Computed values

| Formula | Case | Theory | Remark | out-of-plane IR intensity per cell [km/mol] |
|---|---|---|---|---|
| alpha-cristobalite SiO2 (101) surface carrying 4.9 × 10¹⁴ single silanols/cm² | band of the bend of OH bonded to Si (mixed with the Si-O stretch of OH bonded to Si; 3 modes per cell) at the reacting site after the step O-HfCl3* + O → O-HfOCl2* + Cl (earlier: HfCl4 binds at O-H and loses Cl as HCl), 1.6 nm² surface cell | r²SCAN+rVV10 | not checked against measurements; the product may have lower forms | 220 |